1. substitutional P on W sites at the (103)[010] symmetric tilt grain boundary of C11b-WSi<sub>2</sub>, one solute per 1.00 nm² of boundary area: RPBE (remark: not checked against measurements) free-surface minus interface segregation energy per solute atom (Rice-Wang, negative = embrittling), with the most stable site on either fracture surface -3.49 eV
2. S at the Σ9 (114)[1-10] symmetric tilt grain boundary in bcc Mo, one solute atom per 0.84 nm²: DFT (PBEsol) (remark: only its sign in r2SCAN was checked against measurements) change in Griffith work of interfacial separation per solute atom (Rice-Wang, negative if embrittling), solute kept at the site where cleavage finds it -1.41 eV
3. Ru substituting for Al at the Σ5 (310)[001] symmetric tilt grain boundary in θ-CuAl2, one solute atom per 0.91 nm²: RPBE (remark: not checked against measurements) free-surface minus interface segregation energy per solute atom (Rice-Wang, negative = embrittling), with the most stable site on either fracture surface 0.22 eV
4. As-for-Si substitution at the Si-terminated CoSi<sub>2</sub>(111)/N-terminated TaN(0001) (WC-type) CSL interface, one impurity atom per 0.86 nm², near-coincidence match of 7:12 surface cells, in-plane rotation 10.9°, misfit accommodated by straining TaN -2.2% and -2.2%: DFT (r2SCAN) (remark: this method missed its lab check; an idealized interface, with no sites tried inside the TaN; a lower structure may exist; the clean interface may be only metastable; the conductor would break within itself first; the fracture surfaces are metastable) ΔW<sub>sep</sub> per solute atom (Rice-Wang), solute on the CoSi<sub>2</sub> fracture surface, negative for embrittlement -1.13 eV, change in interfacial work of separation ΔW<sub>sep</sub> per area, solute on the CoSi<sub>2</sub> side after fracture -0.21 J/m²
5. Cl substituting for Al at the Σ9 (221)[1-10] symmetric tilt grain boundary in CsCl-type NiAl, one solute atom per 0.74 nm²: DFT (r2SCAN) (remark: not checked against measurements; the cut leaves faces that lie above the crystal's plain ones) free-surface minus interface segregation energy per solute atom (Rice-Wang, negative = embrittling), with the most stable site on either fracture surface -4.09 eV, change in work of separation per unit area (solute at its most stable site on either fracture surface) -0.89 J/m², E<sub>seg</sub>^FS (substitutional in bulk NiAl → lowest-energy site on either fracture surface, negative = bound) -5.82 eV
6. Cu-doped (10-13)[1-210] symmetric tilt GB in hcp Ru, one solute per 0.67 nm² of boundary area: RPBE (remark: only its sign in r2SCAN was checked against measurements) free-surface minus interface segregation energy per solute atom (Rice-Wang, negative = embrittling), with the most stable site on either fracture surface -0.76 eV
7. Ni-doped Rh Σ5 (310)[001] symmetric tilt grain boundary (fcc), one solute per 0.91 nm² of boundary area: DFT (r2SCAN) (remark: only its sign was checked against measurements) free-surface minus interface segregation energy per solute atom (Rice-Wang, negative = embrittling), with the most stable site on either fracture surface -0.25 eV, change in work of separation per unit area (solute at its most stable site on either fracture surface) -0.04 J/m²
8. bismuth segregated at the Cu(111)∥Ru(0001) coincidence interface, area per solute 0.72 nm², surface cell ratio 13:12, relative rotation 16.1°, residual Ru strain -2.7% / -2.7%: RPBE (remark: the same calculation in r2SCAN missed its lab check; an idealized interface, with no sites tried inside the Ru; the conductor would break within itself first) Rice-Wang strengthening energy per solute atom (positive = strengthening, negative = embrittling), solute remaining on the Cu surface -1.77 eV
9. B solute at the Σ9(221)[1-10] STGB in fcc Cu, one solute per 0.77 nm² of boundary area: DFT (r2SCAN) (remark: only its sign was checked against measurements) free-surface minus interface segregation energy per solute atom (Rice-Wang, negative = embrittling), with the most stable site on either fracture surface 0.69 eV, change in work of separation per unit area (solute at its most stable site on either fracture surface) 0.14 J/m²
10. H solute at the Σ9(114)[1-10] STGB in fcc Ir, one solute per 1.25 nm² of boundary area: DFT (r2SCAN) (remark: only its sign was checked against measurements; the parted cell's thin grains changed as it relaxed) free-surface minus interface segregation energy per solute atom (Rice-Wang, negative = embrittling), with the most stable site on either fracture surface -0.96 eV, change in work of separation per unit area (solute at its most stable site on either fracture surface) -0.12 J/m²
11. Ti substituting for Al at the Σ3 (111)[1-10] symmetric tilt grain boundary in CsCl-type IrAl, one solute atom per 0.62 nm²: RPBE (remark: not checked against measurements; the fracture surfaces are metastable) change in Griffith work of interfacial separation per solute atom (Rice-Wang, negative if embrittling), solute kept at the site where cleavage finds it 0.71 eV
12. interstitial H at the coincidence interface of Al-terminated θ-CuAl2(001) with two sheets of graphene, one solute per 1.08 nm² of interface, 3:20 surface-cell match, rotation angle 15°, graphene under 3.5% and -0.4% in-plane strain: r2SCAN+rVV10 (remark: the same calculation in r2SCAN missed its lab check; an idealized interface, with no sites tried inside the graphene) Rice-Wang work-of-separation change ΔW<sub>sep</sub> per segregated atom ending up on the exposed graphene (positive if strengthening) 1.52 eV, change in the work of separation per area (solute on the graphene fracture surface) 0.23 J/m²
13. phosphorus at the coincidence-lattice interface of iridium (111) with the tantalum-terminated (0001) face of WC-type TaN, one impurity atom per 1.02 nm², near-coincidence match of 16:13 surface cells, in-plane rotation 13.9°, misfit accommodated by straining TaN 2.7% and 2.7%: DFT (r2SCAN) (remark: this method missed its lab check; an idealized interface, with no sites tried inside the TaN; the host has moments that may be an artifact; the conductor would break within itself first) Rice-Wang strengthening energy per solute atom (positive = strengthening, negative = embrittling), solute remaining on the Ir surface -2.34 eV, Δ(2γ_int), solute on the Ir fracture surface -0.37 J/m²
14. cobalt at the coincidence-lattice interface of rhodium (111) with the tantalum-terminated (0001) face of WC-type TaN, one impurity atom per 1.00 nm², near-coincidence match of 16:13 surface cells, in-plane rotation 13.9°, misfit accommodated by straining TaN 1.5% and 1.5%: DFT (r2SCAN) (remark: this method missed its lab check; an idealized interface, with no sites tried inside the TaN; the host has moments that may be an artifact; the conductor would break within itself first) Rice-Wang strengthening energy per solute atom (positive = strengthening, negative = embrittling), solute remaining on the Rh surface -0.21 eV, Δ(2γ_int), solute on the Rh fracture surface -0.03 J/m²
15. B at the coincidence interface of Ru(0001) with Al-terminated α-Al2O3(0001), one impurity atom per 0.76 nm², near-coincidence match of 3:1 surface cells, in-plane rotation 30°, misfit accommodated by straining Al<sub>2</sub>O<sub>3</sub> -1.6% and -1.6%: DFT (PBEsol) (remark: the same calculation in r2SCAN missed its lab check; an idealized interface, with no sites tried inside the Al2O3; the cell's two interfaces act on each other across the thin layer; a lower structure may exist) Rice-Wang strengthening energy per solute atom (positive = strengthening, negative = embrittling), solute remaining on the Ru surface -0.64 eV
16. Ru substitution for Ti at the (131) TB of C54 TiSi<sub>2</sub>, one solute per 0.73 nm² of boundary, lattice parameters ordered a < b < c: DFT (r2SCAN) (remark: not checked against measurements) free-surface minus interface segregation energy per solute atom (Rice-Wang, negative = embrittling), with the most stable site on either fracture surface -0.68 eV, change in work of separation per unit area (solute at its most stable site on either fracture surface) -0.15 J/m², E<sub>seg</sub>^FS (substitutional in bulk TiSi<sub>2</sub> → lowest-energy site on either fracture surface, negative = bound) -0.94 eV
17. C on the Si sublattice at the Σ5 (310)[001] symmetric tilt GB of CoSi<sub>2</sub> with the fluorite structure, one solute per 0.89 nm² of boundary area: RPBE (remark: not checked against measurements; the host has moments that may be an artifact; the fracture surfaces are metastable) change in Griffith work of interfacial separation per solute atom (Rice-Wang, negative if embrittling), solute kept at the site where cleavage finds it -0.06 eV
18. F-segregated Rh(111)/TiN(001) coincidence interface, one impurity atom per 1.00 nm², near-coincidence match of 16:11 surface cells, in-plane rotation 4.3°, misfit accommodated by straining TiN 2.4% and -0.8%: DFT (PBEsol) (remark: the same calculation in r2SCAN missed its lab check; an idealized interface, with no sites tried inside the TiN) Rice-Wang strengthening energy per solute atom (positive = strengthening, negative = embrittling), solute remaining on the Rh surface -1.36 eV
19. B-doped Ru(0001)/bcc Ta(110) coincidence interface, area per solute 0.76 nm², surface cell ratio 6:5, relative rotation 19.5°, residual Ta strain 0.2% / -1.8%: DFT (PBEsol) (remark: the same calculation in r2SCAN missed its lab check; an idealized interface, with no sites tried inside the Ta; the conductor would break within itself first) Rice-Wang strengthening energy per solute atom (positive = strengthening, negative = embrittling), solute remaining on the Ru surface 0.12 eV
20. copper at the coincidence-lattice interface of ruthenium (0001) with the nitrogen-terminated (111) face of TiN, one impurity atom per 1.01 nm², near-coincidence match of 16:13 surface cells, in-plane rotation 13.9°, misfit accommodated by straining TiN 0.3% and 0.3%: DFT (r2SCAN) (remark: this method missed its lab check; an idealized interface, with no sites tried inside the TiN) Rice-Wang strengthening energy per solute atom (positive = strengthening, negative = embrittling), solute remaining on the Ru surface -0.02 eV, Δ(2γ_int), solute on the Ru fracture surface 0.00 J/m²
21. As on the Si sublattice at the Σ5 (210)[001] symmetric tilt GB of NiSi<sub>2</sub> with the fluorite structure, one solute per 1.30 nm² of boundary area: DFT (r2SCAN) (remark: not checked against measurements; the cut leaves faces that lie above the crystal's plain ones) free-surface minus interface segregation energy per solute atom (Rice-Wang, negative = embrittling), with the most stable site on either fracture surface -1.10 eV, change in work of separation per unit area (solute at its most stable site on either fracture surface) -0.14 J/m², E<sub>seg</sub>^FS (substitutional in bulk NiSi<sub>2</sub> → lowest-energy site on either fracture surface, negative = bound) -1.79 eV
22. nitrogen segregated at the Mo(110)∥Ti(0001) coincidence interface, area per solute 1.05 nm², surface cell ratio 15:14, relative rotation 0.4°, residual Ti strain 1.4% / -0.6%: DFT (r2SCAN) (remark: this method missed its lab check; an idealized interface, with no sites tried inside the Ti; the partner has distorted; the host has moments that may be an artifact) Rice-Wang strengthening energy per solute atom (positive = strengthening, negative = embrittling), solute remaining on the Mo surface 1.40 eV, Δ(2γ_int), solute on the Mo fracture surface 0.21 J/m²
23. Cl at the coincidence interface of Rh(111) with cubic (3C) SiC(111) terminated by Si, one impurity atom per 0.75 nm², near-coincidence match of 4:3 surface cells, in-plane rotation 30°, misfit accommodated by straining SiC 0.7% and 0.7%: RPBE (remark: the same calculation in r2SCAN missed its lab check; an idealized interface, with no sites tried inside the SiC; the conductor would break within itself first; includes a transfer of charge that parted faces wouldn't have) ΔW<sub>sep</sub> per solute atom (Rice-Wang), solute on the SiC fracture surface, negative for embrittlement -4.96 eV
24. Si substituting for Al at the coincidence interface of Al-terminated θ-CuAl2(001) with O-terminated α-quartz SiO2(0001), one solute atom per 1.08 nm², matched at 3:5 surface cells, rotated by 15°, SiO2 strained by 3.5% and -0.4%: RPBE (remark: the same calculation in r2SCAN missed its lab check; an idealized interface, with no sites tried inside the SiO2; the partner has distorted; the fracture surfaces are metastable; the conductor would break within itself first; the bare oxygen-rich face may have a lower form) ΔW<sub>sep</sub> per solute atom (Rice-Wang), solute on the CuAl<sub>2</sub> fracture surface, negative for embrittlement 0.19 eV
25. B in an interstitial site at the (101) twin boundary of MnP-structured NiSi, one solute per 1.01 nm² of boundary area: DFT (PBEsol) (remark: not checked against measurements; the fracture surfaces are metastable) free-surface minus interface segregation energy per solute atom (Rice-Wang, negative = embrittling), with the most stable site on either fracture surface -0.01 eV
26. S substituting for Ti at the coincidence interface of C54 TiSi2(001) with Ti-terminated TiN(111), a single solute atom per 1.38 nm², 7:19 in-plane cell ratio, misoriented by 4.2°, TiN strained -3.1%/-3.6%, shortest axis taken as a and longest as c: DFT (PBEsol) (remark: the same calculation in r2SCAN missed its lab check; an idealized interface, with no sites tried inside the TiN; the host has moments that may be an artifact; the interface was relaxed in a higher electronic state; the conductor would break within itself first) ΔW<sub>sep</sub> per solute atom (Rice-Wang), solute on the TiSi<sub>2</sub> fracture surface, negative for embrittlement -1.33 eV